DFT results

amorphous InGaZnO_x (In/Ga/Zn molar ratio 1/3/2), O atom (bonded to 1 Ga and 2 Zn; 3.27 Å from the defect) at an O vacancy with one H 2.1 Å away (charge -1; as H on metal; the missing O was bonded to 1 In, 1 Ga and 1 Zn; the metals nearest to the vacant site are Zn at 1.5 Å, Ga at 1.6 Å, In at 2.4 Å, Ga at 3.1 Å and Zn at 3.3 Å)
functional: HSE06 on r2SCAN geometries
remark: such values missed their lab check; a learned potential made the glass; the structure isn't a minimum in HSE06; metals trap two of the electrons, and in HSE06 such forms are almost never as stable as charge +1; the sign means little, as η is near 1
¹⁷O quadrupolar coupling constant C_Q: -3.70 MHz

tetragonal ZrO2 (P42/nmc) whose cation sites are 3.12% Y and 3.12% Gd and whose O sites are 1.56% vacant for charge compensation, stress-free, one quasi-random Zr30YGdO63 cell
functional: r2SCAN+rVV10
Y effective coordination number: 7.6
mean bond distance of Y to its bonded neighbours: 2.309 Å
Zr effective coordination number: 6.8
mean bond distance of Zr to its bonded neighbours: 2.158 Å
Gd effective coordination number: 7.8
mean bond distance of Gd to its bonded neighbours: 2.348 Å

short-circuited TaN(111)/Al0.86Sc0.14N(0001)/TaN(111) capacitor with a wurtzite film and N-terminated electrodes, 8 cation planes thick, ordered alloy with zigzag chains of the rarer cation, rock-salt TaN strained to fit the film, abrupt single-domain model, planes counted from the interface that the polarization points away from
functional: r2SCAN+rVV10
remark: not checked against measurements; an electrode reconstructed
mean Bader charge per cation in cation plane 7: 2.32 e
mean Bader charge per cation in cation plane 8: 2.32 e

Si-Si bond rupture of Si(OH)-Si under attack by OH⁻ (with N(CH3)4⁺) in aqueous solution, at a corner of a ten-atom cage of silicon with H caps, as on a (111) face (cluster model), 3 further explicit waters, etchant at 1 mol/L, its parts already together, direct path with no adduct
functional: ωB97M-V/SMD//B3LYP-D4
remark: this method missed its lab check
electronic complexation energy (reactant complex minus separated reactants): -93.3 kJ mol⁻¹
electronic energy of the first transition state relative to the separated reactants (Si-O forms, Si-Si breaks and H transfer): -21.5 kJ/mol
electronic energy of the reaction intermediate (bond broken, new group bound to the centre) relative to the isolated reactants: -67.7 kJ mol⁻¹
ΔE_elec of the H-transfer transition state TS2 vs. separated reactants: -46.8 kJ mol⁻¹
electronic energy of the product complex relative to the isolated reactants: -160.4 kJ mol⁻¹

amorphous InGaZnO_x (In/Ga/Zn molar ratio 4/1/1), O atom (bonded to 2 In, 1 Ga and 1 Zn; 3.92 Å from the defect) at interstitial H (charge +1; as a hydroxyl; nearest metals Ga at 2.7 Å, In at 2.7 Å, In at 2.8 Å, In at 2.9 Å and In at 3.0 Å)
functional: LAK on r2SCAN geometries
remark: such values missed their lab check; a learned potential made the glass; includes a lasting rearrangement of the glass
¹⁷O quadrupolar coupling constant C_Q: 2.81 MHz

near-interface Ga vacancy, Si3N4 on the polar faces of Al0.25Ga0.75N, 3.9 Å into the Al0.25Ga0.75N from interface 2, the N face, (000-1), of Al0.25Ga0.75N against Si3N4, at a site bonded to 4 N, Fermi level at the VBM of Al0.25Ga0.75N, against α-Ga
functional: hybrid DFT (HSE06)
remark: one site in one model; the defect moves or rebonds away from this site; a hybrid's energy for a metal is a doubtful reference; not checked against measurements
defect formation energy E_f for q = +4: 4.11 eV
defect formation energy E_f for q = +3: 4.39 eV
defect formation energy E_f for q = +2: 5.60 eV
defect formation energy E_f for q = -2: 11.16 eV

Nb (Im-3m), interstitial N next to a vacancy of Nb
functional: LAK + defect scattering theory
residual resistivity per atomic percent in the dilute limit: 9.20 μΩ cm per at.%

α-GaN, defect pair of Ga-site In and Ga-site Mn, charge +2, spin 1, about C1 symmetry, nucleus: Mn with 4 N at 1.78 to 1.82 Å, part of the defect and with the most spin
functional: DD-PBE0 on HSE06 geometries
remark: transition-metal guests' couplings missed their lab check; the orbital term is left out, and may be large
⁵⁵Mn isotropic hyperfine coupling constant: -77.7 MHz
⁵⁵Mn dipolar HFC constant (A∥ − A_iso)/2: 2.16 MHz

zinc-blende SiGe (F-43m), Se on Si's site, an ordered alloy, charge +1, spin 1/2, about Td symmetry, nucleus: Se with 4 Ge at 2.59 to 2.60 Å, part of the defect, 2.59 Å from the atom with the most spin
functional: hybrid DFT (HSE06)
spin-up minus spin-down electron count in the atom's Voronoi cell: 0.028 electrons
spin-up minus spin-down s occupation in the atom's PAW sphere: 0.061 electrons
p-projected spin magnetization within the atom's PAW sphere: -0.035 electrons
d contribution to the site's PAW-sphere spin magnetisation: 0.001 electrons

cubic NbC (Fm-3m, cubic), C-site Bi
functional: DFT (r2SCAN)
net Bader charge of bismuth: -0.60 e
Bi magnetic moment: 0 μB
V_rel: 22.9 Å3
closest Bi-Nb contact: 2.57 Å
closest Bi-C contact: 3.19 Å

reaction intermediate of MoBr4 + Al(CH3)3 → Mo(CH3)Br3 + Al(CH3)2Br (ligand exchange, gas phase), triplet, with both the old and the new bonds
functional: ωB97X-V
r_Al–Br (bond formed during the reaction): 2.36 Å
Al–Br Mayer BO (bond made in the reaction): 0.73

Ti5Si3 (P63/mcm), interstitial Cl, most stable site, Cl next to 6 Ti, Cl taken from Cl2 gas
functional: DFT (r2SCAN)
remark: not checked against measurements
solution energy E_sol excluding zero-point energy: -1.75 eV
dissolution energy including zero-point vibrational energy: -1.71 eV